Crystal & System & Functional & Remark & Isotropic component of the boron-11 hyperfine interaction [MHz] & A$_{dip}$(¹¹B) (A∥ = A$_{iso}$ + 2A_dip) [MHz] \\
\hline
cubic BN & complex formed by carbon replacing boron and hydrogen at an interstitial site ($\mathrm{C_{B}}$–$\mathrm{H_{i}}$), charge -1, spin 1/2, about Cs symmetry, nucleus: B with 4 N at 1.54 to 1.57 Å, 2.43 Å from the atom with the most spin, mean of 2 alike & r²SCAN on HSE06 geometries & this charge is never the stable one; in a test radical the isotropic part was over 25% off the all-electron value & 18.5 & 2.04 \\